DFT results

Compound & Symmetry & Case & Method & Remark & Result \\
\hline
La3Pd3Ge & Imm2 & (010) surface, 6.5 Å film & r2SCAN & - & average nearest-neighbor distance 2.748 angstrom; film thickness (nucleus to nucleus) 4.691 angstrom; shortest interatomic distance 2.458 angstrom \\
tetragonal Al₃NiRu₂ & P4/mmm & - & PBEsol & - & mean density of states in a window of roughly ±0.2 eV centred on EF 0.588 states/eV per atom \\
WFe₅Si₄ & - & slab cut parallel to the (110) plane, slab thickness of about 8 Å, indexed in the ordered cell, Fe atoms nearest the surface replaced with Os & PBEsol & - & average nearest-neighbor distance 2.376 angstrom; geometric thickness (center to center of the outermost atoms) 6.855 angstrom; shortest interatomic distance between a substituted site and the remainder of the film 2.384 angstrom \\
Ge5Si5C2 & P3m1 & neutral Si vacancy (next to 3 C and 1 Ge), 36-atom cell & HSE06 & - & calculated E_LUMO − E_HOMO 0.000 eV \\
monoclinic Mg₂Ge₃O₈ & C2/m & - & HSE06 & - & E_form -2.1 eV atom⁻¹ \\
cubic Nb₃Ti & Fm3̄m & neutral point defect Ti(Nb) (next to 8 Nb), 32-site supercell, μ_Ti at the Ti-rich limit & PBEsol & - & E_f 0.2 eV \\
tetragonal In₂Hf & P4/mmm & - & r2SCAN+D3(BJ)-ATM+SOC & - & mean density of states in a window of roughly ±0.4 eV centred on EF 0.659 states/eV per atom \\
orthorhombic Ag₂Au₂Ti₅Zr₃ & Imm2 & - & r2SCAN & - & mean density of states in a window of roughly ±0.4 eV centred on EF 0.709 states/eV per atom; mixing energy relative to Zr₄AuAg and Ti₄AuAg in the P4/mmm structure 29.7 meV/atom \\
cubic Ni₂MgSb & Fm3̄m & - & TM & - & mean density of states in a window of roughly ±0.2 eV centred on EF 0.419 states/eV per atom; average Fermi velocity 6.323 10⁵ m/s \\
cubic AlCuNiNb & F4̄3m & - & r2SCAN-L & - & mean density of states in a window of roughly ±0.4 eV centred on EF 0.557 states/eV per atom \\
trigonal Hg₂Cd₂Se₃Te & P3m1 & neutral point defect V(Hg) (next to 4 Se), 32 atoms per supercell, pure elements as reference & PET-OMat-S (machine-learned potential) & - & E_f 1.8 eV \\
tetragonal Al₃CuNiCo & P4mm & (110) facet, film thickness 6.1 Å & LDA & - & calculated band gap Eg 0.0 eV \\
monoclinic Sn₄Ni₂Co & C2/m & (110) facet, film thickness 7.6 Å & r2SCAN+rVV10 & doubtful: it includes the strain energy of another functional's geometry & surface energy γ 1.5 J/m^2 \\
orthorhombic Al₃Ga₃Y₂ & Pmmm & neutral point defect Ga(Y), 32 atoms per supercell, pure elements as reference & WC & doubtful: it includes the strain energy of another functional's geometry & E_f 3.0 eV \\
tetragonal Ga₄Ti₂La & I4/mmm & (100) facet, film thickness 13.7 Å & r2SCAN & - & average nearest-neighbor distance 2.722 angstrom; film thickness (nucleus to nucleus) 12.77 angstrom; shortest interatomic distance 2.610 angstrom \\
tetragonal Al₃TiSc₄ & P4/mmm & - & r2SCAN & - & mean density of states in a window of roughly ±0.4 eV centred on EF 0.523 states/eV per atom; spin polarization ratio near the Fermi energy -0.97 %; largest on-site spin moment 1.960 μ_B \\